Computed values

NiSi(010) film on Si(001) substrate, Ir on the Ni site at the interface, 1.69×10¹⁴ per cm²; DFT-HSE06 (remark: an idealized interface; the same calculation in r2SCAN failed its lab check); electron injection barrier at the contact 0.76 eV; hole barrier height 0.39 eV
Ti5Si3/Si(111) interface, with S segregation; r²SCAN with HSE06 band edges (remark: this method failed its lab check); n-type Schottky barrier 0.42 eV; p-type Schottky barrier 0.70 eV
amorphous Y0.8B0.2O1.5/GaN interface; r²SCAN with hybrid band edges (remark: a learned potential made the glass; this method failed a lab check: barrier for electrons); conduction-band offset ΔEc (Y0.8B0.2O1.5 relative to GaN) 1.708 eV
amorphous B0.8Sc0.2O1.5 on 4H-SiC; r²SCAN with hybrid band edges (remark: a learned potential made the glass; this method failed a lab check: barrier for electrons); conduction-band offset ΔEc (B0.8Sc0.2O1.5 relative to 4H-SiC) 2.862 eV
Rh(111) on BeO(0001)A; r²SCAN+rVV10 with HSE06 band edges (remark: this method failed a lab check: a barrier's change between two metals on one substrate); n-type Schottky barrier 5.56 eV; p-type Schottky barrier 4.03 eV
HfC on BeTe(001); r²SCAN with HSE06 band edges (remark: this method failed a lab check: a barrier's change between two contacts on one III–V crystal; this method failed a lab check: a barrier's change between two nitrides or other such compounds on Si or Ge); n-type Schottky barrier 0.82 eV; p-type Schottky barrier 1.59 eV
P6/mmm NbAu2(10-11) on P42/mnm ZnSb2O6(100); r²SCAN+rVV10 with HSE06 band edges (remark: this method failed a lab check: a barrier's change between two metals on one substrate); n-type Schottky barrier -0.45 eV; p-type Schottky barrier 3.26 eV
BaO-ended BaZrO3(001) covered by Ir(111); r²SCAN+rVV10 with HSE06 band edges; n-type Schottky barrier 2.44 eV
ZrRu(100) on t-HfO2(001); r²SCAN+rVV10 with HSE06 band edges (remark: this method failed a lab check: a barrier's change between two metals on one substrate); n-type Schottky barrier 1.05 eV; p-type Schottky barrier 5.26 eV
Pbcn Mo2C(010) on R-3 MgTiO3(10-14); r²SCAN+rVV10 with HSE06 band edges (remark: this method failed a lab check: a barrier's change between two metals on one substrate); n-type Schottky barrier 0.82 eV; p-type Schottky barrier 4.44 eV
Rh2Si/N-terminated diamond(001) interface; r²SCAN with HSE06 band edges (remark: this method failed its lab check); n-type Schottky barrier 3.26 eV; p-type Schottky barrier 2.04 eV
Hf3Rh5/GaN(0001) interface; r²SCAN with HSE06 band edges (remark: this method failed its lab check); n-type Schottky barrier 0.64 eV; p-type Schottky barrier 2.51 eV
TiAl2/3C-SiC(110) interface; r²SCAN with HSE06 band edges (remark: this method failed its lab check); n-type Schottky barrier 0.48 eV; p-type Schottky barrier 1.74 eV
ThO2(111) covered by Sn(100); r²SCAN+rVV10 with HSE06 band edges; n-type Schottky barrier 2.37 eV
TaIr3/AlAs(001) interface; r²SCAN with HSE06 band edges (remark: this method failed its lab check); n-type Schottky barrier 0.91 eV; p-type Schottky barrier 1.09 eV
Ta2Co on H-terminated diamond(111); r²SCAN with HSE06 band edges (remark: this method failed its lab check); n-type Schottky barrier 4.21 eV; p-type Schottky barrier 1.09 eV